DFT results

## Na2Ir3CdGe4 (C222)
r²SCAN results
atomic volume: 18.5 Å³/atom

## Fe4Br7F3 (P1)
r2SCAN+U+rVV10 results
atomic volume: 23.8 Å³/atom

## Fe2Cu3Te2O12 (P1)
r²SCAN results
atomic volume: 10.7 Å³/atom

## MnCaO3 (Imma)
r2SCAN+U results
atomic volume: 10.3 Å³/atom